Computed values

Within PBEsol on HSE06 geometries, the Pd_Mg defect in MgO (charge -1, spin 1/2, about D4h symmetry, nucleus: Mg with 6 O at 2.09 to 2.13 Å, 2.95 Å from the atom with the most spin, mean of 4 alike) (remark: the isotropic part lacks core polarization) is found to have a ²⁵Mg isotropic hyperfine coupling constant of 0.57 MHz and an anisotropic ²⁵Mg hyperfine coupling constant b (A∥ = a + 2b) of -0.14 MHz.